Calculated properties

Compound & Symmetry & System & Functional & Result \\
\hline
GaB2P3 & P3m1 & +1.6% biaxial strain in the (0001) plane, other dimensions held & r2SCANh & calculated VBM–CBM gap 1.05 eV \\
monoclinic AsBa$_{4}$BrClRh & P2/m & +2% uniaxial strain along [010] & r2SCAN+D3(BJ) & mean atomic volume 35.5 Å3/atom \\